[r2SCAN] AgTaZr (100) in P4/nmm, No. 129, 6.8-Å-thick slab: surface energy σ = 2.03 J m⁻²
[HSE12] AgCaSb (010) in Pnma, No. 62, 9.1-Å-thick slab (remark: doubtful: it includes the strain energy of another functional's geometry): surface energy σ = 0.76 J m⁻²
[HSE06] Al3Mn4Ta (110) in P4/mmm, No. 123, 4.2-Å-thick slab (remark: doubtful: it includes the strain energy of another functional's geometry): surface energy σ = 1.51 J m⁻²
[LDA] scheelite-type VScO4 (001), 13.2-Å-thick slab (remark: doubtful: it includes the strain energy of another functional's geometry): surface energy σ = 0.91 J m⁻²
[HSE06] NiRu3Mo2 (11-20) in P3m1, No. 156, 4.1-Å-thick slab (remark: doubtful: it includes the strain energy of another functional's geometry): surface energy σ = 2.75 J m⁻²
[PET-MAD-S 1.6 (machine-learned potential)] BiSnAuPd (11-20) in P3m1, No. 156, 8.6-Å-thick slab: surface energy σ = 0.70 J m⁻²
[vdW-DF-C09] Co5Fe (110) in P4/mmm, No. 123, 5.2-Å-thick slab (remark: doubtful: it includes the strain energy of another functional's geometry): surface energy σ = 3.46 J m⁻²
[HSE06] Ag4Cu3 in C2/m, (001) surface, 7.5 Å film (remark: doubtful: it includes the strain energy of another functional's geometry): surface energy σ = 0.91 J m⁻²
[WC] Ti2NbSiC4 (11-20) in P3m1, No. 156, 8.1-Å-thick slab (remark: doubtful: it includes the strain energy of another functional's geometry): surface energy σ = 2.01 J m⁻²
[N12] ZrSc4 (110) in I4/m, No. 87, 15.2-Å-thick slab (remark: doubtful: it includes the strain energy of another functional's geometry): surface energy σ = 1.48 J m⁻²
[SOGGA] BaCaGe in Pnma, (100) surface, 17.0 Å film (remark: doubtful: it includes the strain energy of another functional's geometry): surface energy σ = 0.89 J m⁻²
[MACE-MPA-0 (machine-learned potential)] MoNi8 in I4/mmm, (100) surface, 7.4 Å film: surface energy σ = 2.70 J m⁻²
[PBEsol] TiNiCu2 in P4/nmm, (100) surface, 9.2 Å film: surface energy σ = 2.40 J m⁻²
[HSE06] Ga3InN2As2 (11-20) in P3m1, No. 156, 5.4-Å-thick slab (remark: doubtful: it includes the strain energy of another functional's geometry): surface energy σ = 0.14 J m⁻²
[PBEsol] La3Si2C2 (100) in I4/mmm, No. 139, 3.8-Å-thick slab: surface energy σ = 1.11 J m⁻²
[PBEsol] wurtzite CdO (11-20) in P6_3mc, No. 186, 7.2-Å-thick slab: surface energy σ = 0.84 J m⁻²; vs experimental value: CdO (Fm-3m): mean surface energy = 0.5 J/m² (rough surface enthalpy from heat of dissolution of powder, heat of solution calorimetry)
[r2SCAN+D4] Cd2ZnSe3 in P31m, (10-10) surface, 18.8 Å film: surface energy σ = 0.41 J m⁻²
[PBEsol] Bi2MnMgS4Cl2 (010) in C2/m, No. 12, 7.7-Å-thick slab (remark: not the ground state): surface energy σ = 0.42 J m⁻²
[PBEsol] VIr3 in Pm-3m, (311) surface, 3.4 Å film: surface energy σ = 3.49 J m⁻²
[HISS] Fe3Si4 (010) in C2/m, No. 12, 3.6-Å-thick slab (remark: doubtful: it includes the strain energy of another functional's geometry): surface energy σ = 1.28 J m⁻²
[PBEsol] Co3Cr (111) in Pm-3m, No. 221, 4.0-Å-thick slab (remark: doubtful): surface energy σ = 2.69 J m⁻²
[HSE06] KNO2 in P21/c, (010) surface, 14.3 Å film: surface energy σ = 0.20 J m⁻²
[SevenNet-0 (machine-learned potential)] GaPd2Ti2Sb (110) in I-42d, No. 122, 8.5-Å-thick slab: surface energy σ = 1.01 J m⁻²
[r2SCAN] Au3Rb5O2 (100) in Pbam, No. 55, 11.0-Å-thick slab: surface energy σ = 0.30 J m⁻²